Ta5W4 (I4/mmm)
functional: r2SCAN, quasi-harmonic to first order
r2SCAN-calculated average linear thermal expansivity at T = 300 K: 5.3 10⁻⁶/K
r2SCAN average linear TEC in the range 300–1000 K: 5.5 10⁻⁶/K
average Grüneisen parameter at 300 K (r2SCAN): 1.64
αV BT (300 K, r²SCAN): 3.92 MPa/K